Calculated properties

- Zn2SnO4 (P4122) doped to 3.1×10²¹ cm⁻³ with F on the O sublattice (6.25% of sites), q = 0 dopants repeated periodically, site bonded to 3 Zn and 1 Sn, r2SCAN lattice constants of the undoped host, site point group 1, spin-orbit omitted: TASK on r2SCAN geometries (remark: the same calculation in HSE06 missed its lab check; another form is close in energy, and other methods may prefer it) calculated carrier-induced bandgap shift at matched electron density (undoped host, uniform neutralising background) -0.104 eV, increase in the absorption threshold energy on adding the same number of electrons to the undoped host in jellium 1.738 eV, electron optical effective mass (undoped host, same electron concentration, jellium background) 0.605 m₀, Drude plasma frequency of the pristine host with the same electron concentration and a uniform compensating background 2.65 eV
- the reaction CH3CH2OH* → CH3CH2O* + H* on Mo(110) precovered with 2.3 acac per nm², 1.75 nm² cell, acac: acetylacetonate: r2SCAN+rVV10//rev-vdW-DF2 (remark: the same calculation in rev-vdW-DF2 missed its lab check on clean surfaces' barriers; the layer has a lower arrangement that the search missed; the barrier may be too high, as the path starts above the reactants' lowest state; the clean surface's cell may differ in width) TS energy shift, covered minus clean surface, gas-referenced 0.34 eV
- near-interface W vacancy in the hBN/1L WSe2 heterostructure, 3.2 Å into the monolayer WSe2 from interface 2, at a site bonded to 6 Se, Fermi level at the VBM of monolayer WSe2, against bcc W: r2SCAN+rVV10 (remark: one site in one model; includes a wider rearrangement of the stack; the carrier is trapped on other atoms nearby; not converged with the cell's size; not checked against measurements) formation energy (q = -1) 6.02 eV, formation energy (q = -2) 7.10 eV, formation energy (q = -3) 8.82 eV
- reaction AlH3(N(CH3)3)* → AlH2(N(CH3)3)* + H* on Ru(0001) precovered with 2.5 acac per nm², 1.59 nm² cell, acac: acetylacetonate: rev-vdW-DF2 (remark: this method missed its lab check on clean surfaces' barriers) transition-state energy relative to the adsorbed reactant 0.31 eV, transition-state energy relative to the gas-phase reactant -2.94 eV